Computed values

- MnInCu<sub>2</sub>Se<sub>4</sub> (space group I-42m), Co on the Mn site, site fraction 1/4: r2SCAN meta-GGA lattice constant a 5.711 Å, lattice constant c 11.36 Å, mean distance from the doped site to its 4 nearest neighbours 2.393 Å, change in volume per atom -1.009 %
- Mo<sub>3</sub>S<sub>2</sub>Se<sub>4</sub> (space group Cm): r²SCAN+D3(BJ) lattice constant a 12.90 Å, lattice constant b 3.259 Å, lattice constant c 9.877 Å, density 6.299 g/cm³, mean distance to the nearest neighbour 2.456 Å, β of the conventional cell 122.0 °
- MnAl (space group Pm-3m), Pt substituting for Al, 1 in 16: r2SCAN meta-GGA lattice constant a 3.040 Å, mean distance from the doped site to its 8 nearest neighbours 2.699 Å, change in volume per atom 0.897 %
- delafossite CuYO<sub>2</sub> (space group R-3m), Rh on the Cu site, site fraction 1/7: HSE06 hybrid DFT lattice constant a 3.535 Å, lattice constant c 17.14 Å, mean distance from the doped site to its 2 nearest neighbours 1.909 Å, change in volume per atom 0.808 %
- linzhiite (FeSi<sub>2</sub>), Na on the Fe site, 25% Na doping: r2SCAN meta-GGA lattice constant a 2.860 Å, lattice constant c 5.078 Å, mean distance from the doped site to its 8 nearest neighbours 2.566 Å, change in volume per atom 13.21 %
- CrBO<sub>4</sub> (space group I-4): HSE06 hybrid DFT lattice constant a 4.565 Å, lattice constant c 7.260 Å, density 2.783 g/cm³, mean distance to the nearest neighbour 1.501 Å, shortest distance between two atoms 1.464 Å
- D022 Al<sub>3</sub>Ti: r2SCAN meta-GGA lattice constant a 3.826 Å, lattice constant c 8.552 Å; vs experimental value: a = 3.84, c = 8.58 Å (D0_22)
- Sn<sub>2</sub>GeSi<sub>2</sub> (space group P-1): GGA-PBEsol lattice constant a 4.164 Å, lattice constant b 5.950 Å, lattice constant c 11.00 Å